Calculated properties

hexagonal CaAuSb [P63mc, hexagonal], (10-10)-plane biaxial strain: +2.4%
functional: LDA
computed band gap: 0.00 eV